Q: What does PBEsol on HSE06 geometries give for Ge on Al's site next to Zr on Al's site in wurtzite AlN (P63mc) (charge +1, spin 1/2, about Cs symmetry, nucleus: Al with 4 N at 1.87 to 1.92 Å, 2.94 Å from the atom with the most spin, mean of 2 alike) (remark: this charge is never the stable one)?
A: The ²⁷Al quadrupolar coupling constant is -4.49 MHz and the Voronoi spin population of the atom is 0.015 electrons.

Task: estimate the HSE06 result for F on O's site next to N on O's site in α-Al2O3 (R-3c) (charge +1, spin 1/2, about C1 symmetry, nucleus: Al with 5 O at 1.82 to 2.03 Å and 1 N at 2.10 Å, 2.1 Å from the atom with the most spin).
Answer: ²⁷Al quadrupolar coupling constant 3.59 MHz, quadrupole asymmetry parameter 0.53, Voronoi spin population of the atom 0.018 electrons, s-orbital spin population in the atom's PAW sphere 0.001 electrons, atomic p spin population ρ_p (PAW sphere) 0.006 electrons and atomic d spin population ρ_d (PAW sphere) 0.005 electrons